V3NiPt [Cmcm] was studied in PET-OMat-S (machine-learned potential), where its formation energy equals -0.32 eV/atom.
The (11-20) surface of RbK4CuSb2 [R-3m] (11.8 Å film) was studied in LDA, where its ionization potential equals 2.13 eV.
Within PET-MAD-S 1.6 (machine-learned potential), tetragonal NbPd6Zn [P4/mmm] is found to have a volume of 14.9 Å³/atom.
trigonal Hf6CN2 [P-31m] was studied in HSE06, where its density of states within about 0.4 eV of the Fermi level equals 0.536 states/eV per atom.
Within HSE06, orthorhombic AgInHfS3 [Cmcm] is found to have a theoretical band gap of 1.28 eV.
Within BEEF-vdW, the (010) surface of MgHg2Se3 [Imm2] (12.9 Å film) (remark: doubtful: it includes the strain energy of another functional's geometry) is found to have a surface energy of 0.20 J/m2.
The point defect Pb_Bi in tetragonal Pd6CuBi [P4/mmm] (1 in 4) was studied in r2SCAN, where its substitution energy equals -0.08 eV.
A nanosheet of rhombohedral MgS2C2O6F6 [R-3] (1 layer) was studied in LAK (remark: doubtful: it includes the strain energy of another functional's geometry), where its formation energy equals -1.80 eV/atom.
The (10-10) surface of Cs2SnHgBr6 [R-3] (9.2 Å film) was studied in HISS (remark: doubtful: the cells may differ in a second way, such as a distortion that only some of them made, so their differences needn't come from the stated change), where its ionization potential equals 6.72 eV.
Sn substituting for Hf in HfTe3 [P21/m] (8.33% Sn) was studied in HSE06, where its density of states within about 0.4 eV of the Fermi level equals 0.297 states/eV per atom.
Within r2SCAN, cubic Na2LiRhH6 [Fm-3m] is found to have a longitudinal speed of sound in a polycrystal of 5.622 km/s, a transverse speed of sound in a polycrystal of 3.505 km/s and an elastic Debye temperature of 545.9 K.
Within WC, the neutral point defect V_As in tetragonal ZnMnAsO [P4/nmm] (32-atom cell) is found to have a density of states within about 0.4 eV of the Fermi level of 0.257 states/eV per atom and a largest spin moment on one atom of 4.225 μB.
Within AM05, Ni3AuZn2 [P4/mmm] (remark: doubtful: it includes the strain energy of another functional's geometry) is found to have a formation energy of -0.17 eV/atom.
Within r2SCAN, hexagonal Nb2CuAl3 [P6_3/mmc] is found to have a density of states within about 0.4 eV of the Fermi level of 0.316 states/eV per atom.
Within BLYP+D3, the point defect Te_S (next to 1 Sb) in a sheet of SbS2 (1 in 20) (remark: doubtful: it includes the strain energy of another functional's geometry) is found to have a substitution energy of 0.79 eV.
orthorhombic Ta3Cr2Mn [Cmmm] was studied in RPA@r2SCAN, where its formation energy equals -0.10 eV/atom.